Computed values

Sr2CrSbO6 (space group C2/m)
functional: DFT (r2SCAN)
lowest zone-centre optic mode frequency (negative when imaginary): 53.78 1/cm

LaRh2Si2P (space group I4/mmm, #139)
functional: DFT (r2SCAN)
lowest zone-centre optic mode frequency (negative when imaginary): -63.83 1/cm

HfSSe (space group P3m1, #156), +1% biaxial strain in the (0001) plane
functional: rVV10
lowest zone-centre optic mode frequency (negative when imaginary): 14.75 1/cm

MgHfPd2 (space group P4/mmm)
functional: MACE-MPA-0 (machine-learned potential)
lowest zone-centre optic mode frequency (negative when imaginary): 89.31 1/cm